When Ir$_2$CuZn$_5$ intermetallic [I4/mmm] is calculated with r2SCAN meta-GGA, the N(E$_F$) including spin-orbit coupling is 0.31 per eV per atom and the E$_{coh}$ (SOC) is 3.22 eV per atom. When Ta2MnFe3 [R-3m] is calculated with r2SCAN meta-GGA, the N(E$_F$) including spin-orbit coupling is 0.74 per eV per atom and the E$_{coh}$ (SOC) is 5.44 eV per atom. When Sr$_3$Pd$_2$Pt$_7$ intermetallic [R-3m] is calculated with r2SCAN meta-GGA, the N(E$_F$) including spin-orbit coupling is 0.52 per eV per atom. We ran r2SCAN meta-GGA on Mg$_6$NiPt$_5$ intermetallic [Cmmm] and found that its N(E$_F$) including spin-orbit coupling is 0.22 per eV per atom and its E$_{coh}$ (SOC) is 4.13 eV per atom. When Cs$_2$CuI$_3$Br [Immm] is calculated with r2SCAN+rVV10, the N(E$_F$) including spin-orbit coupling is 0.36 per eV per atom. When Mg$_2$TaAl$_5$ intermetallic [I4/mmm] is calculated with r2SCAN meta-GGA, the N(E$_F$) including spin-orbit coupling is 0.40 per eV per atom and the E$_{coh}$ (SOC) is 3.71 eV per atom. When BaSrIr2Si2 [P4mm] is calculated with r2SCAN+rVV10, the N(E$_F$) including spin-orbit coupling is 0.48 per eV per atom. When Sr$_2$PdBi$_2$ intermetallic [C2/m] is calculated with r2SCAN+rVV10, the N(E$_F$) including spin-orbit coupling is 0.57 per eV per atom.